Crystal, Space group, Theory, Result
Na6RaO4, P42/nmc, r2SCAN, average Bader charge of Na 0.83 e; average Bader charge of Ra 1.40 e; average Bader charge of O -1.59 e
Al12AuLa4, Im-3m, r2SCAN, average Bader charge of La 1.08 e; average Bader charge of Au -2.41 e; average Bader charge of Al -0.16 e
CoLa2PN, P21/m, r2SCAN, average Bader charge of La 1.58 e; average Bader charge of Co -0.03 e; average Bader charge of P -1.46 e; average Bader charge of N -1.67 e
SnZnPt6, P4/mmm, r2SCAN, average Bader charge of Pt -0.34 e; average Bader charge of Zn 0.80 e; average Bader charge of Sn 1.24 e
Ga6Ir4Y, P-6m2, r2SCAN, average Bader charge of Y 1.83 e; average Bader charge of Ir -1.31 e; average Bader charge of Ga 0.57 e
ULiRbCl5, C2/c, r2SCAN+U, average Bader charge of Rb 0.89 e; average Bader charge of Li 0.91 e; average Bader charge of U 2.15 e; average Bader charge of Cl -0.79 e
MnCo2Li5O8, P1, r2SCAN+U, average Bader charge of Li 0.90 e; average Bader charge of Co 1.57 e; average Bader charge of Mn 1.98 e; average Bader charge of O -1.20 e
Ho3LaS6, P21/m, r2SCAN, average Bader charge of La 1.93 e; average Bader charge of Ho 1.98 e; average Bader charge of S -1.31 e
C14H17NO3, P-1, r2SCAN+rVV10, average Bader charge of C 0.24 e; average Bader charge of H 0.10 e; average Bader charge of O -1.25 e; average Bader charge of N -1.33 e
VCrB4, P6/mmm, r2SCAN, average Bader charge of V 1.35 e; average Bader charge of Cr 1.11 e; average Bader charge of B -0.61 e
Au4CuPd2, C2/m, r2SCAN, average Bader charge of Pd 0.03 e; average Bader charge of Cu 0.41 e; average Bader charge of Au -0.12 e
Zn3Ba2, R-3m, r2SCAN, average Bader charge of Ba 1.14 e; average Bader charge of Zn -0.76 e
CsNaFe9P6O24F2, P-1, r2SCAN+U, average Bader charge of Cs 0.89 e; average Bader charge of Na 0.91 e; average Bader charge of Fe 1.54 e; average Bader charge of P 3.88 e; average Bader charge of O -1.55 e; average Bader charge of F -0.83 e
CoP2O7, P-1, r2SCAN+U, average Bader charge of Co 1.94 e; average Bader charge of P 3.90 e; average Bader charge of O -1.39 e
AuPdMg, P63/mmc, r2SCAN, average Bader charge of Mg 1.63 e; average Bader charge of Pd -0.48 e; average Bader charge of Au -1.15 e
Cs2RuCl4F2, I4/mmm, r2SCAN+rVV10, average Bader charge of Cs 0.89 e; average Bader charge of Ru 1.71 e; average Bader charge of Cl -0.56 e; average Bader charge of F -0.64 e
CaAlC, R-3m, r2SCAN+rVV10, average Bader charge of Ca 1.19 e; average Bader charge of Al 2.28 e; average Bader charge of C -3.03 e
Mn3Pd12Cu, P4/mmm, r2SCAN, average Bader charge of Mn 0.98 e; average Bader charge of Pd -0.27 e; average Bader charge of Cu 0.31 e
GaMn6Ge, P-6m2, r2SCAN, average Bader charge of Mn 0.23 e; average Bader charge of Ga -0.53 e; average Bader charge of Ge -0.85 e
PtIr2V, P4/mmm, r2SCAN, average Bader charge of V 1.40 e; average Bader charge of Ir -0.42 e; average Bader charge of Pt -0.56 e
BeTlRbCl4, P21/m, r2SCAN+rVV10, average Bader charge of Rb 0.86 e; average Bader charge of Tl 0.78 e; average Bader charge of Be 1.72 e; average Bader charge of Cl -0.84 e
Cd2MgCs3Cl9, P-3m1, r2SCAN+rVV10, average Bader charge of Cs 0.87 e; average Bader charge of Mg 1.75 e; average Bader charge of Cd 1.25 e; average Bader charge of Cl -0.76 e
Zr3Ag3S8, R-3m, r2SCAN, average Bader charge of Ag 0.54 e; average Bader charge of Zr 2.20 e; average Bader charge of S -1.03 e
Co6Nb5Ta2, R-3m, r2SCAN, average Bader charge of Ta 0.68 e; average Bader charge of Nb 0.64 e; average Bader charge of Co -0.76 e